Simulation summary

[DFT-r2SCAN] Mn_i in a-SiCN:H ([H] = 39 at.%), q = +2, average of the lowest-energy sites of the cells (remark: the glass is a bond-switching model): Bader charge of Mn = 1.34 e, net spin moment = 5 μB
[DFT-r2SCAN] hexagonal tantalum diboride (TaB2) (P6/mmm, No. 191), Mn diffusing by the vacancy mechanism, substituting for Ta, as a complex with a vacant Ta site: Bader charge of Mn (in the lowest state) = 1.05 e, magnetic moment of Mn (in the lowest state) = 3.54 μB, relaxation volume (in the lowest state) = -5.7 Å³, shortest Mn-B distance (in the lowest state) = 2.41 Å, shortest Mn-Ta distance (in the lowest state) = 3.09 Å